First-principles data

* Cu2 O7 Se2 in Pba2: r2SCAN+rVV10 electron mass parallel to the b-axis 0.90 m₀, electron m* (∥ a) 1.4 m₀, electron effective mass me* along the c direction 6.6 m₀